When the Σ59 (7-13)[11-2] symmetric tilt grain boundary in CsCl-type IrAl is calculated with r2SCAN, the smallest distance between two Al atoms is 2.58 Å, the minimum Al-Ir distance is 2.41 Å and the smallest distance between two Ir atoms is 2.51 Å. When the [1$\bar{1}$0] symmetric tilt boundary Σ11(332) in FCC Al is calculated with r2SCAN, the smallest distance between two Al atoms is 2.66 Å. When the Σ51 (551)[1-10] symmetric tilt grain boundary in CsCl-type RuAl is calculated with r2SCAN, the smallest distance between two Al atoms is 2.70 Å, the minimum Al-Ru distance is 2.37 Å and the smallest distance between two Ru atoms is 2.29 Å. When the Σ9 (111)/(-1-15)[1-10] asymmetric tilt grain boundary in CsCl-type RhAl is calculated with r2SCAN, the smallest distance between two Al atoms is 2.65 Å, the minimum Al-Rh distance is 2.35 Å and the smallest distance between two Rh atoms is 2.71 Å.